First-principles data

Within r²SCAN+rVV10, an O vacancy near the interface of SiO2 on Si0.75Ge0.25(001) strained to Si (2.0 Å into the amorphous SiO2 from interface 1, total charge 0, reaction: Si-Si + NH3 → Si-NH2 + H-Si) (remark: one path at one site in one model; an end point may not be fully relaxed; may include a change elsewhere in the stack; not checked against measurements) is found to have an initial-state energy relative to the isolated neutral site and gas-phase NH3 of -0.29 eV.